Computed values

orthorhombic RuW₃Ni₂Cu₂Al₈ in Fmmm, No. 69
functional: r2SCAN
density: 8.482 g/cm³
mean distance to the nearest neighbour: 2.518 Å
lattice constant a: 6.446 Å
lattice constant b: 11.48 Å
lattice constant c: 11.78 Å
mean distance from Ru to its 14 nearest neighbours: 2.814 Å

rhombohedral InGaCrAlO₆ in R3, No. 146
functional: PBEsol
density: 5.970 g/cm³
mean distance to the nearest neighbour: 1.941 Å
lattice constant a: 5.080 Å
lattice constant c: 13.42 Å
mean distance from In to its 6 nearest neighbours: 2.188 Å
mean distance from Ga to its 6 nearest neighbours: 2.018 Å

tetragonal TiPtS₄ in I4₁md, No. 109
functional: r2SCAN
density: 5.388 g/cm³
mean distance to the nearest neighbour: 2.350 Å
lattice constant a: 7.950 Å
lattice constant c: 7.241 Å
mean distance from S to its 3 nearest neighbours: 2.399 Å

monoclinic ordered Zn₀.₅Cd₀.₃Hg₀.₂Se₀.₂Te₀.₈ in Pm, No. 6
functional: PBEsol
density: 6.280 g/cm³
mean distance to the nearest neighbour: 2.633 Å
lattice constant a: 7.588 Å
lattice constant b: 4.379 Å
lattice constant c: 18.05 Å
β of the conventional cell: 98.29 °